Calculated properties

We ran r2SCAN+rVV10 on orthorhombic molybdenum hexafluoride and found that its computed Eg^dir is 4.50 eV.